First-principles data

Q: What does GGA-PBE give for rock-salt RbF [Fm-3m]?
A: The lattice constant a is 5.742 Å, the density is 3.665 g/cm³, the mean distance to the nearest neighbour is 2.871 Å and the shortest distance from Rb to another atom is 2.871 Å.
Experiment gives RbF (Fm-3m) a = 5.651 Å (rock-salt) and a density of 3.74 g/cm³ (rock-salt).

Task: estimate the GGA-PBEsol result for AgLiSe [P4/mmm, #123].
Answer: energy of formation -0.39 eV per atom

Q: What does SevenNet-l3i5 (machine-learned potential) give for RuCoNiSi6 [I4mm]?
A: The shear modulus (Hill average) is 31.58 GPa, the Young's modulus (Hill average) is 89.28 GPa, the elastic constant C11 is 203.1 GPa, the elastic constant C12 is 141.2 GPa, the elastic constant C13 is 168.5 GPa and the elastic constant C33 is 195.3 GPa.

Task: estimate the MACE-MPA-0 (machine-learned potential) result for zinc-blende ZnS [F-43m].
Answer: energy relative to the R3m (form 1) structure -2.06 meV/atom